Simulation summary

CaF2(110) [Fm-3m]/BaO(100) [Fm-3m] interface, coincidence cell 2 by r2SCAN+rVV10 with HSE06 band edges -> valence band offset ΔE_v (positive if lower in the substrate) -4.42 eV, conduction band offset ΔE_c (positive if lower in the substrate) 1.84 eV
In2Si2O7(110) [C2/m]/HfSe2(0001) [P-3m1] interface by r2SCAN+rVV10 with HSE06 band edges -> valence band offset ΔE_v (positive if lower in the substrate) -2.26 eV, conduction band offset ΔE_c (positive if lower in the substrate) 1.52 eV
Rb2S(111) [Fm-3m]/RbCl(100) [Fm-3m] interface by r2SCAN+rVV10 with HSE06 band edges -> valence band offset ΔE_v (positive if lower in the substrate) 2.69 eV, conduction band offset ΔE_c (positive if lower in the substrate) -0.645 eV
YTaO4(11-1) [P2/c]/SrGeO3(10-1) [C2/c] interface by r2SCAN+rVV10 with HSE06 band edges -> valence band offset ΔE_v (positive if lower in the substrate) 0.483 eV, conduction band offset ΔE_c (positive if lower in the substrate) 0.846 eV
La3TaO7(110) [Cmcm]/GaAs(111)B [F-43m] interface by r2SCAN+rVV10 with HSE06 band edges -> valence band offset ΔE_v (positive if lower in the substrate) -2.94 eV, conduction band offset ΔE_c (positive if lower in the substrate) 0.684 eV
MoTe2(0001) [P63/mmc]/RbLaO2(0001) [R-3m] interface by r2SCAN+rVV10 with HSE06 band edges -> valence band offset ΔE_v (positive if lower in the substrate) -0.127 eV, conduction band offset ΔE_c (positive if lower in the substrate) -3.66 eV
BiOI(001) [P4/nmm]/BP(100) [F-43m] interface by r2SCAN+rVV10 with HSE06 band edges -> valence band offset ΔE_v (positive if lower in the substrate) -1.12 eV, conduction band offset ΔE_c (positive if lower in the substrate) -1.06 eV
CaO(100) [Fm-3m]/AgAlS2(101) [I-42d] interface by r2SCAN+rVV10 with HSE06 band edges -> valence band offset ΔE_v (positive if lower in the substrate) -0.548 eV, conduction band offset ΔE_c (positive if lower in the substrate) 1.57 eV
SrTe(100) [Fm-3m]/Ca2SnO4(010) [Pbam] interface by r2SCAN+rVV10 with HSE06 band edges -> valence band offset ΔE_v (positive if lower in the substrate) 2.48 eV, conduction band offset ΔE_c (positive if lower in the substrate) 0.208 eV
Pnma BaCu2S2(100) on Pnma CaTiO3(100) by r2SCAN+rVV10 with HSE06 band edges -> valence band offset ΔE_v (positive if lower in the substrate) 2.97 eV, conduction band offset ΔE_c (positive if lower in the substrate) 1.08 eV
I-4 Cu2ZnSnS4(100) on Pm-3m CsPbCl3(100) by r2SCAN+rVV10 with HSE06 band edges -> valence band offset ΔE_v (positive if lower in the substrate) 0.574 eV, conduction band offset ΔE_c (positive if lower in the substrate) 0.352 eV
SiB3(100) [Imma]/Cu2O(110) [Pn-3m] interface, coincidence cell 2 by r2SCAN+rVV10 with HSE06 band edges -> valence band offset ΔE_v (positive if lower in the substrate) -0.114 eV, conduction band offset ΔE_c (positive if lower in the substrate) 0.123 eV